Simulation summary

With hybrid DFT (HSE06), we obtain for interstitial Cu in zinc-blende indium monophosphide [F-43m, No. 216] (charge state +1) (remark: rough, as it relaxed to another structure than r2SCAN's; that move may be an artifact of one k-point) a Cu–In distance (4th to 6th nearest In atoms) of 3.04 Å and a Cu–In stretching force constant for the 4th to 6th nearest In atoms of 0.9 eV/Å².